Calculated properties

When germanium monoxide (P6$_3$mc, no. 186) is calculated with r²SCAN+rVV10, the volume is 15.6 Å³/atom.